Y2FeAlO6 (space group Fm-3m), on the lattice of La2FeAlO6 by PBE → largest on-site spin moment 4.006 μB
K3MoF6 (space group Fm-3m, #225), pressurized to 5 GPa by PBEsol → computed band-gap energy 1.44 eV
chalcopyrite ZnSiP2 by r2SCAN → reciprocal of the direction-averaged inverse hole effective mass 0.284 m_0 [experiment: hole mass = 0.4 m_e]
Cd2HfZrO6 (space group P4/mmm) by SevenNet-0 (machine-learned potential) (remark: without LO-TO splitting) → highest Γ-point phonon frequency 818 1/cm
CeAu4Si2 (space group Cmmm), +3% biaxial strain in the (100) plane, other dimensions held by PBE (remark: doubtful) → density of states N(E) averaged over approximately EF ± 0.2 eV 1.374 states/eV per atom, strain energy 25.42 meV/atom
Na2CuInP2 (space group P-4m2, #115) by PBE (remark: doubtful) → isotropic shear modulus μ (Hill approximation) 17.15 GPa, isotropic Young's modulus in the Voigt–Reuss–Hill (VRH) scheme 45.44 GPa, elastic tensor component C11 77.53 GPa, elastic tensor component C12 38.93 GPa, elastic tensor component C13 21.41 GPa, elastic tensor component C33 72.31 GPa
GeS, freestanding sheet by PW91+SOC → VBM depth below vacuum 5.17 eV
FeCoSi4 (space group R-3m, #166), -2.4% uniaxial deformation along [1-100] by PBE → density of states N(E) averaged over approximately EF ± 0.2 eV 0.594 states/eV per atom